Computed values

Zr18Co5Sn4 (Pm)
functional: r2SCAN
states at the Fermi level per eV per atom of its element (Zr 4d): 1.03
states at the Fermi level per eV per atom of its element (Co 3d): 0.65
states at the Fermi level per eV per atom of its element (Sn 5s): 0.024
states at the Fermi level per eV per atom of its element (Sn 5p): 0.21

Ti4Nb2C3As3 (C2/c)
functional: r2SCAN
states at the Fermi level per eV per atom of its element (Ti 3d): 0.63
states at the Fermi level per eV per atom of its element (Nb 4d): 0.54
states at the Fermi level per eV per atom of its element (C 2p): 0.076
states at the Fermi level per eV per atom of its element (As 4s): 0.013
states at the Fermi level per eV per atom of its element (As 4p): 0.22

ScFe₂Pd₈ (C2/m)
functional: r2SCAN
states at the Fermi level per eV per atom of its element (Sc 3d): 0.35
states at the Fermi level per eV per atom of its element (Fe 3d): 0.86
states at the Fermi level per eV per atom of its element (Pd 4d): 0.24

LaAuGe (P-6m2)
functional: r2SCAN
states at the Fermi level per eV per atom of its element (La 5d): 0.98
states at the Fermi level per eV per atom of its element (La 4f): 0.077
states at the Fermi level per eV per atom of its element (Au 5d): 0.060
states at the Fermi level per eV per atom of its element (Ge 4s): 0.008
states at the Fermi level per eV per atom of its element (Ge 4p): 0.36

ordered Hf₀.₇₅Zr₀.₂₅Mn₂ (R3m)
functional: r2SCAN
states at the Fermi level per eV per atom of its element (Hf 5d): 0.64
states at the Fermi level per eV per atom of its element (Zr 4d): 0.70
states at the Fermi level per eV per atom of its element (Mn 3d): 0.44

V₂FeGe (P2₁/m)
functional: r2SCAN
states at the Fermi level per eV per atom of its element (V 3d): 0.54
states at the Fermi level per eV per atom of its element (Fe 3d): 0.70
states at the Fermi level per eV per atom of its element (Ge 4s): 0.007
states at the Fermi level per eV per atom of its element (Ge 4p): 0.11

Cu₂Au₇Al₂ (C2/m)
functional: r2SCAN
states at the Fermi level per eV per atom of its element (Cu 3d): 0.098
states at the Fermi level per eV per atom of its element (Au 5d): 0.088
states at the Fermi level per eV per atom of its element (Al 3p): 0.40

Nb₂W₃B₂ (C2/m)
functional: r2SCAN
states at the Fermi level per eV per atom of its element (Nb 4d): 0.47
states at the Fermi level per eV per atom of its element (W 5d): 0.38
states at the Fermi level per eV per atom of its element (B 2p): 0.057

PuRuB₄ (Cmmm)
functional: r2SCAN
states at the Fermi level per eV per atom of its element (Pu 6d): 0.11
states at the Fermi level per eV per atom of its element (Pu 5f): 1.39
states at the Fermi level per eV per atom of its element (Ru 4d): 0.29
states at the Fermi level per eV per atom of its element (B 2p): 0.058

LaGdZn₆Si₃ (P-6)
functional: r2SCAN
states at the Fermi level per eV per atom of its element (La 5d): 0.25
states at the Fermi level per eV per atom of its element (La 4f): 0.041
states at the Fermi level per eV per atom of its element (Gd 5d): 0.31
states at the Fermi level per eV per atom of its element (Gd 4f): 0.024
states at the Fermi level per eV per atom of its element (Zn 3d): 0.004
states at the Fermi level per eV per atom of its element (Si 3p): 0.062

pyrochlore Ca₂Ir₂O₇
functional: r2SCAN
states at the Fermi level per eV per atom of its element (Ca 3d): 0.033
states at the Fermi level per eV per atom of its element (Ir 5d): 1.19
states at the Fermi level per eV per atom of its element (O 2p): 0.33

Zr4Co3 (C2/m)
functional: r2SCAN
states at the Fermi level per eV per atom of its element (Zr 4d): 0.68
states at the Fermi level per eV per atom of its element (Co 3d): 0.44

CaLa₄Co₂ (P-1)
functional: r2SCAN
states at the Fermi level per eV per atom of its element (Ca 3d): 0.61
states at the Fermi level per eV per atom of its element (La 5d): 0.71
states at the Fermi level per eV per atom of its element (La 4f): 0.061
states at the Fermi level per eV per atom of its element (Co 3d): 0.33

BaSrSn₃ (Cmcm)
functional: r2SCAN
states at the Fermi level per eV per atom of its element (Ba 5d): 0.29
states at the Fermi level per eV per atom of its element (Sr 4d): 0.29
states at the Fermi level per eV per atom of its element (Sn 5s): 0.052
states at the Fermi level per eV per atom of its element (Sn 5p): 0.30

SrTaGe₃ (P6₃/mmc)
functional: r2SCAN
states at the Fermi level per eV per atom of its element (Sr 4d): 0.096
states at the Fermi level per eV per atom of its element (Ta 5d): 0.52
states at the Fermi level per eV per atom of its element (Ge 4s): 0.022
states at the Fermi level per eV per atom of its element (Ge 4p): 0.16

CaIr₆In₆ (Immm)
functional: r2SCAN
states at the Fermi level per eV per atom of its element (Ca 3d): 0.34
states at the Fermi level per eV per atom of its element (Ir 5d): 1.03
states at the Fermi level per eV per atom of its element (In 5s): 0.093
states at the Fermi level per eV per atom of its element (In 5p): 0.32

Eu₅Pt₂ (C2/c)
functional: r2SCAN
states at the Fermi level per eV per atom of its element (Eu 5d): 0.54
states at the Fermi level per eV per atom of its element (Eu 4f): 0.33
states at the Fermi level per eV per atom of its element (Pt 5d): 0.12

Cu₃Au₃Al₂ (Immm)
functional: r2SCAN
states at the Fermi level per eV per atom of its element (Cu 3d): 0.086
states at the Fermi level per eV per atom of its element (Au 5d): 0.081
states at the Fermi level per eV per atom of its element (Al 3p): 0.30

La₂GaSn₈ (P4/mmm)
functional: r2SCAN
states at the Fermi level per eV per atom of its element (La 5d): 0.52
states at the Fermi level per eV per atom of its element (La 4f): 0.15
states at the Fermi level per eV per atom of its element (Ga 4s): 0.17
states at the Fermi level per eV per atom of its element (Ga 4p): 0.21
states at the Fermi level per eV per atom of its element (Sn 5s): 0.061
states at the Fermi level per eV per atom of its element (Sn 5p): 0.43

Mg₄RhCu (I422)
functional: r2SCAN
states at the Fermi level per eV per atom of its element (Rh 4d): 0.21
states at the Fermi level per eV per atom of its element (Cu 3d): 0.021

MgHf2Zr2 (C2/c)
functional: r2SCAN
states at the Fermi level per eV per atom of its element (Hf 5d): 1.02
states at the Fermi level per eV per atom of its element (Zr 4d): 0.98

CePt₂AlSi (P4/nmm)
functional: r2SCAN
states at the Fermi level per eV per atom of its element (Ce 5d): 0.68
states at the Fermi level per eV per atom of its element (Ce 4f): 0.93
states at the Fermi level per eV per atom of its element (Pt 5d): 0.31
states at the Fermi level per eV per atom of its element (Al 3p): 0.42
states at the Fermi level per eV per atom of its element (Si 3p): 0.40

Ho₃In₅ (Cmcm)
functional: r2SCAN
states at the Fermi level per eV per atom of its element (Ho 5d): 0.68
states at the Fermi level per eV per atom of its element (In 5s): 0.031
states at the Fermi level per eV per atom of its element (In 5p): 0.25

MoNiRu₂ (P4/mmm)
functional: r2SCAN
states at the Fermi level per eV per atom of its element (Mo 4d): 0.45
states at the Fermi level per eV per atom of its element (Ni 3d): 0.38
states at the Fermi level per eV per atom of its element (Ru 4d): 0.62